ZrHfCN (R3m, No. 160)
functional: vdW-DF-cx
electronic density of states near the Fermi level (within about 0.4 eV): 0.235 states/eV per atom

Al2NP (R3m), (11-20) surface, 6.9 Å film
functional: DFT (PBE)
E<sub>vac</sub> − E<sub>CBM</sub>: 4.01 eV